{"compound": "TiH", "space_group": "Fm-3m", "system": "compare: structure", "method": "BEEF-vdW", "DFT formation energy E_form (BEEF-vdW) [eV per atom]": -0.247, "Bayesian error estimate for the energy of formation (BEEF-vdW) [eV per atom]": 0.044, "ensemble standard deviation of the energy relative to the lower-energy structure reported in its trial [meV per atom]": 38, "ensemble probability of being more stable than the lower-energy structure reported in its trial [%]": 12}
{"compound": "rhombohedral W2MoN2", "space_group": "R-3m, no. 166", "system": "compare: mixture", "method": "BEEF-vdW", "DFT formation energy E_form (BEEF-vdW) [eV per atom]": -0.222, "Bayesian error estimate for the energy of formation (BEEF-vdW) [eV per atom]": 0.149, "uncertainty in the energy above the competing-phase mixture [meV per atom]": 31, "ensemble fraction with E < E(competing-phase mixture) [%]": 13}
{"compound": "hexagonal Tm3Lu3AuBi2", "space_group": "P-62m, no. 189", "system": "compare: mixture", "method": "BEEF-vdW", "DFT formation energy E_form (BEEF-vdW) [eV per atom]": -0.494, "Bayesian error estimate for the energy of formation (BEEF-vdW) [eV per atom]": 0.158, "uncertainty in the energy above the competing-phase mixture [meV per atom]": 57, "ensemble fraction with E < E(competing-phase mixture) [%]": 35}
{"compound": "ZrCl", "space_group": "R-3m", "system": "compare: elements", "method": "BEEF-vdW", "DFT formation energy E_form (BEEF-vdW) [eV per atom]": -1.369, "Bayesian error estimate for the energy of formation (BEEF-vdW) [eV per atom]": 0.127, "measured": "formation enthalpy = -63 kcal/mol (single crystal, 298.15 K)"}
{"compound": "monoclinic Ra(N3)2", "space_group": "C2/m, no. 12", "system": "compare: mixture", "method": "BEEF-vdW", "DFT formation energy E_form (BEEF-vdW) [eV per atom]": -0.120, "Bayesian error estimate for the energy of formation (BEEF-vdW) [eV per atom]": 0.115, "uncertainty in the energy above the competing-phase mixture [meV per atom]": 57, "ensemble fraction with E < E(competing-phase mixture) [%]": 5}
{"compound": "monoclinic SiIF5", "space_group": "Cm, no. 8", "system": "compare: unasked", "method": "BEEF-vdW", "DFT formation energy E_form (BEEF-vdW) [eV per atom]": -2.507, "Bayesian error estimate for the energy of formation (BEEF-vdW) [eV per atom]": 0.171}
{"compound": "zincblende MgS", "system": "compare: structure", "method": "BEEF-vdW", "DFT formation energy E_form (BEEF-vdW) [eV per atom]": -1.494, "Bayesian error estimate for the energy of formation (BEEF-vdW) [eV per atom]": 0.220, "ensemble standard deviation of the energy relative to the lower-energy structure reported in its trial [meV per atom]": 53, "ensemble probability of being more stable than the lower-energy structure reported in its trial [%]": 56, "measured": "MgS (rock salt, Fm-3m): formation enthalpy = -346 kJ/mol"}
{"compound": "monoclinic BePdF6", "space_group": "C2, no. 5", "system": "compare: mixture", "method": "BEEF-vdW", "DFT formation energy E_form (BEEF-vdW) [eV per atom]": -1.985, "Bayesian error estimate for the energy of formation (BEEF-vdW) [eV per atom]": 0.194, "uncertainty in the energy above the competing-phase mixture [meV per atom]": 12, "ensemble fraction with E < E(competing-phase mixture) [%]": 0.0}
{"compound": "orthorhombic CuFe4S4", "space_group": "Pmm2, no. 25", "system": "compare: mixture", "method": "BEEF-vdW", "DFT formation energy E_form (BEEF-vdW) [eV per atom]": -0.293, "Bayesian error estimate for the energy of formation (BEEF-vdW) [eV per atom]": 0.088, "uncertainty in the energy above the competing-phase mixture [meV per atom]": 31, "ensemble fraction with E < E(competing-phase mixture) [%]": 0.0}